According to r²SCAN, La6CoRh2 [P21/c] has a minimum La–Co interatomic distance of 2.62 Å and a minimum La–Rh interatomic distance of 2.83 Å.
At the r2SCAN shifted to the HSE06 gap level, monoclinic Ca₂O₆RhZn [P2₁/c] shows a calculated E_onset − Eg of 0.20 eV, a direct absorption onset at α = 10 μm⁻¹ of 1.57 eV, an α_dir(589 nm) of 55 per μm and an ideal solar cell efficiency for a 0.5 μm thick absorber with direct absorption only of 27.6 %.